HfAg3Te4 (space group #215) / r2SCAN+rVV10 / Ag 4d PDOS per atom integrated over occupied states 9.8 / centroid of the occupied Ag 4d PDOS (EF = 0) -4.16 eV / Hf 5d PDOS per atom integrated over occupied states 3.0 / centroid of the occupied Hf 5d PDOS (EF = 0) -2.02 eV / Te 5s PDOS per atom integrated over occupied states 1.8 / centroid of the occupied Te 5s PDOS (EF = 0) -10.76 eV
Pd6As (space group #123) / r²SCAN / ε2 at 3 eV excluding the intraband (Drude) term 14 / ε2 at 5 eV excluding the intraband (Drude) term 5.0
Mn3KCs2Cl9 (space group #160) / r2SCAN+U+rVV10 / Bader partial charge averaged over Cs sites 0.88 e / Bader partial charge averaged over K sites 0.91 e / Bader partial charge averaged over Mn sites 1.44 e / Bader partial charge averaged over Cl sites -0.78 e
V2Se9 (space group #15) / r2SCAN+rVV10 / hull distance 0.0 meV/atom / E_coh 3.58 eV atom⁻¹ / mass density 4.98 g/cm3
Rb4AsCl (space group #141) / r2SCAN+rVV10 / ab-plane effective electron mass 0.24 m_0 / effective electron mass in the c direction 0.18 m_0
PdSr (space group #194) / r²SCAN / Pd 4d PDOS per atom integrated over occupied states 9.7 / centroid of the occupied Pd 4d PDOS (EF = 0) -2.75 eV
BaFe2O7B2 (space group #155) / r2SCAN+U shifted to the HSE06 gap / refractive index at 589 nm (E ⊥ c) 1.69 / refractive index for 589 nm light polarised parallel to the c-axis 1.76
CoCa2BaF8 (space group #10) / r2SCAN+U / elastic stiffness C46 2.0 GPa
erbium(III) sulfide (space group #11) / r²SCAN / Bader partial charge averaged over Er sites 1.98 e / Bader partial charge averaged over S sites -1.32 e
Ru2Gd3Ge3 (space group #63) / r²SCAN / bulk modulus 101 GPa
Ti5IrZn4 (space group P4/mmm) / r²SCAN / absorption cross section per unit volume of a small sphere in water from 400 to 700 nm 16 μm²/μm³ / absorption cross section per unit volume of a small sphere in water from 700 to 1350 nm 4.5 μm²/μm³
SrCaMnWO6 (space group F-43m) / r2SCAN+U / Mn 3d PDOS per atom integrated over occupied states 5.2 / centre of gravity of the occupied Mn 3d states with respect to the top of the valence band -2.29 eV / W 5d PDOS per atom integrated over occupied states 3.0 / centre of gravity of the occupied W 5d states with respect to the top of the valence band -6.25 eV / O 2p PDOS per atom integrated over occupied states 5.1 / centre of gravity of the occupied O 2p states with respect to the top of the valence band -4.18 eV